Simulation summary

PBEsol predicts that FrK2AgAu2P2 (space group C2/m) has a volume per atom of 27.2 Å³ per atom.